Computed values

We ran r2SCAN+rVV10 with HSE06 band edges on a H interstitial defect in LaSbS2Br2 (P2_1/c, monoclinic) (at the chemical potential limit most favorable to the defect) and found that its formation energy E_f of the defect with charge +1 for a Fermi level at the top of the valence band is -0.22 eV, its formation energy E_f of the defect with charge 0 for a Fermi level at the top of the valence band is 1.84 eV and its formation energy E_f of the defect with charge -1 for a Fermi level at the top of the valence band is 3.25 eV. When a random solid solution of BaMo0.75Nb0.25O3 (P4/mmm, tetragonal) is calculated with HSE06, the calculated electronic band gap is 0.53 eV. When the (10-11) face of CdCl2-type NiI2 (I termination above Ni) is calculated with r2SCAN+U+rVV10, the change in distance of the outermost I atoms from the slab midplane on relaxation is 0.18 Å. We ran r2SCAN with HSE06 band edges on N on S's site in Ag3AsS4 (Pmn21) (site 2a at 0 0.1 0.61) and found that its acceptor ionization energy (0/-) is 0.68 eV and its transition level ε(0/-) measured down from the CBM is 0.89 eV. We ran r2SCAN on the (101) face of CoP (Pnma, orthorhombic) (P termination above P and 2 Co) and found that its mean tensile surface stress (τ11 + τ22)/2 is 4.6 N/m. We ran r2SCAN on the (F_O + O_F) defect complex in AgS2O6F2 (P2_1/c, monoclinic) (charge: 0) and found that its energy required to interchange two atoms on nearby lattice sites is 0.20 eV. We ran HSE06 on Te vacancy in Ag2InGaTe4 (I-4) (remark: further charges may be stable) and found that its transition level ε(2+/0) measured from the VBM is 0.33 eV, its transition level ε(2+/0) measured down from the CBM is 0.80 eV, its transition level ε(0/2-) measured from the VBM is 0.87 eV and its transition level ε(0/2-) measured down from the CBM is 0.26 eV. When a N substitutional on O paired with an Y substitutional on Ge in alpha-quartz GeO2 is calculated with HSE06 (remark: N_O–Y_Ge can rearrange into a lower defect), the net spin magnetic moment ms at defect charge 0 is 2 Bohr magnetons, the net spin magnetic moment ms at defect charge -1 is 1 Bohr magnetons and the net spin magnetic moment ms at defect charge -2 is 0 Bohr magnetons.